CsAg2I2Cl in Cmcm by r2SCAN+rVV10 => quadrupole coupling size (Cl) 7.57 MHz, highest NQR line (Cl) 3.89 MHz
ZnPdEu₂ in Pmc2₁, #26 by r²SCAN => quadrupole coupling size (Zn) 13.2 MHz, highest NQR line (Zn) 3.64 MHz
BaRbAsS₄ in P2₁/m, #11 by r2SCAN+rVV10 => quadrupole coupling size (Ba) 43.0 MHz, highest NQR line (Ba) 21.5 MHz, field gradient Vzz (As) 3.47 ×10²¹ V/m², field gradient's asymmetry (As) 0.10, quadrupole coupling size (As) 26.1 MHz, highest NQR line (As) 13.1 MHz
Co₃ScGe₂ in P6/mmm, #191 by r²SCAN => quadrupole coupling size (Co) 46.2 MHz, highest NQR line (Co) 9.18 MHz, field gradient Vzz (Ge) -12.0 ×10²¹ V/m², field gradient's asymmetry (Ge) 0.12, quadrupole coupling size (Ge) 57.0 MHz, highest NQR line (Ge) 9.49 MHz
LaCoAsN in P4/nmm by r²SCAN => quadrupole coupling size (Co) 25.9 MHz, highest NQR line (Co) 5.55 MHz, field gradient Vzz (As) 15.6 ×10²¹ V/m², field gradient's asymmetry (As) 0.00, quadrupole coupling size (As) 118 MHz, highest NQR line (As) 58.8 MHz
BaMnSe₂O₈ in R-3, #148 by r2SCAN+U => quadrupole coupling size (Mn) 6.09 MHz, highest NQR line (Mn) 1.83 MHz, field gradient Vzz (Se) -0.75 ×10²¹ V/m², field gradient's asymmetry (Se) 0.00
ZnNi₅Mg₂B₂ in P4/mbm, #127 by r²SCAN => quadrupole coupling size (Zn) 1.00 MHz, highest NQR line (Zn) 0.301 MHz, field gradient Vzz (B) -0.52 ×10²¹ V/m², field gradient's asymmetry (B) 0.52, quadrupole coupling size (B) 0.515 MHz, highest NQR line (B) 0.269 MHz
Pd₃Sc₂Ge₂ in C2/m, #12 by r²SCAN => quadrupole coupling size (Ge) 38.3 MHz, highest NQR line (Ge) 6.33 MHz